{"formula": "HfZr3Sb2P2", "sg": "P3m1", "case": "Br substituting for P (next to 3 Hf and 3 Zr), 1 in 8", "xc": "PBEsol", "ΔE_sub [eV]": 2.56}
{"formula": "rhombohedral Zr2HfS3Se3", "sg": "R3", "xc": "HSE06+D3", "calculated min. direct gap [eV]": 2.112, "direction-averaged hole mass mh (harmonic mean) [mₑ]": 0.320}
{"formula": "cubic RbKNaSb (rubidium potassium sodium antimonide)", "sg": "F-43m", "case": "(110) face, film thickness 11.5 Å", "xc": "WC", "surface energy [J/m²]": 0.34}
{"formula": "tetragonal Ca2Pd4CuAs3 (calcium palladium copper arsenide)", "sg": "P-4m2", "case": "neutral Pd vacancy defect (site 1 of 3), 30-atom supercell, referenced to the pure elements", "xc": "r2SCAN", "ΔEf [eV]": 1.04}
{"formula": "monoclinic Ti2VSn2S10 (titanium vanadium tin sulfide)", "sg": "C2/m", "xc": "r2SCAN", "remark": "doubtful: it includes the strain energy of another functional's geometry", "formation energy from the elements [eV per atom]": -0.98}
{"formula": "wurtz-stannite CdCu2SiS4", "case": "Co on the Si site, substituted fraction x = 1/4", "xc": "PBEsol", "remark": "doubtful", "calculated max. energy gap near EF [eV]": 0.406, "lab value": "undoped CdCu2SiS4 (wurtz-stannite, Pmn21): band gap = 2.45 eV (300 K, indirect)"}
{"formula": "Co5Se8", "sg": "F-43m", "case": "(001) surface, 4.8 Å film", "xc": "r2SCAN-L", "remark": "doubtful: it includes the strain energy of another functional's geometry", "surface energy [J/m²]": 0.37}
{"formula": "tetragonal Fe-Ni compound FeNi7", "sg": "P4/mmm", "case": "neutral Ni vacancy defect (site 2 of 3), iron-rich, 32 atoms/cell", "xc": "SevenNet-l3i5 (machine-learned potential)", "ΔEf [eV]": 1.33}
{"formula": "cubic V-Al compound V3Al", "sg": "Pm-3n", "case": "Bi on the Al site, substituted fraction x = 1/8", "xc": "r2SCAN", "remark": "doubtful", "ΔE_sub [eV]": 1.06}
{"formula": "tetragonal ordered W0.75Mo0.25 (100)", "sg": "I4/mmm", "case": "film thickness 4.5 Å", "xc": "EAM (force field)", "surface energy [J/m²]": 2.45}
{"formula": "orthorhombic H6CoN2Cl2", "sg": "Imma", "case": "neutral Cl vacancy defect, 44 atoms per supercell", "xc": "WC", "remark": "doubtful: the moment doesn't fit the electron count, so bands are partly filled on this k-mesh", "calculated E_LUMO − E_HOMO [eV]": 0.000}
{"formula": "orthorhombic InMg2PN4", "sg": "Pmn2_1", "case": "Ge on the In site, substituted fraction x = 1/8", "xc": "HSE06", "calculated max. energy gap near EF [eV]": 2.077, "calculated E_LUMO − E_HOMO [eV]": 0.705, "M_tot per cell [μ_B]": 1, "largest single-site spin moment (m_max) [μ_B]": 0.117}